Within revTPSS, orthorhombic Cd3ZnSeS3 [Pmm2] (remark: doubtful: it includes the strain energy of another functional's geometry) is found to have an energy of mixing from Cd3ZnSe4 and Cd3ZnS4 in the Pmm2 structure of 1.098 meV/atom.